Computed values

When a Hf atom (bonded to 5 O at 1.96 to 2.32 Å and 1 N at 2.31 Å; bonded to the added N; 0.5 Å into the amorphous HfO2 from the interface) at an O vacancy with added N (charge +2; spin moment 1 μB; 0.6 Å into the amorphous HfO2 from the interface) in a stack of amorphous InGaZn4O7 capped with amorphous HfO2 is calculated with HSE06 ΔSCF (remark: atoms' shifts narrowly missed their lab check; one small model of the interface; the mean of any spin-split line; includes a wider rearrangement of the stack; the frozen core made Hf's shifts 21% too large in test molecules), the Hf 4f CLS vs. mean BE inside defect-free a-HfO2 is -0.05 eV.